Task: estimate the r2SCAN meta-GGA result for the point defect V_Ir⁰ in rutile IrO2 (24-atom host supercell).
Answer: mean outward relaxation of the nearest neighbours around the defect 0.111 angstrom and maximum atomic displacement in the host lattice 0.152 angstrom